Compound	Symmetry	Functional	Remark	Heat of formation [eV per atom]
Al2NP	P-4m2, No. 115	LDA	-	-0.88
BeGeAs2	I-42d, No. 122	OFR2	-	-0.21
Cs2Zn2AsP	C2/m, No. 12	PBEsol	-	-0.41
Ta7NbMo4	I4/mmm, No. 139	SevenNet-l3i5 (machine-learned potential)	-	-0.12
BeAu2	I4/mmm	PET-OMat-S (machine-learned potential)	-	-0.17
LaLu5WO12	P1, No. 1	PBEsol	-	-3.35
Cu3SbS2Te2	Cmm2, No. 35	PET-OMat-S (machine-learned potential)	-	0.00
PtZnSi	P4/nmm, No. 129	r2SCAN	-	-0.49
K2AgNbO4	I-4	r2SCAN	-	-2.00
Zr5TaAu2	P-4m2, No. 115	HSE06	-	-0.29
oP10-chromium tetraboride	-	LDA	doubtful: it includes the strain energy of another functional's geometry	-0.35
GdLaON	P2/m, No. 10	SevenNet-l3i5 (machine-learned potential)	-	-2.20
AgCuAl2Se4	I-42m	PET-MAD-S 1.6+D3(BJ) (machine-learned potential)	-	-0.70
HfNbAl4	F-43m, No. 216	PBEsol	-	-0.37
HfPtGa	P63/mmc	r²SCAN+SOC	-	-0.93
Ta3ZrW2C3	P3m1, No. 156	PBEsol	-	-0.45